Task: estimate the LAK + Boltzmann transport with a constant mean free path result for Zr2Ni2Sn (space group No. 136) (r2SCAN-optimized geometry) (remark: the same calculation in r2SCAN missed its lab check; the mean Hall coefficient's sign depends on the scattering that is assumed).
Answer: low-field ordinary Hall constant at 295 K for a field applied along the a direction (positive if hole-like) -3.98 ×10⁻¹⁰ m³/C, RH (ordinary, B → 0, B ∥ c, T = 295 K, negative if electron-like) 8.33 ×10⁻¹⁰ m³/C and ordinary ⟨RH⟩ (295 K, B → 0, orientation average) 0.121 ×10⁻¹⁰ m³/C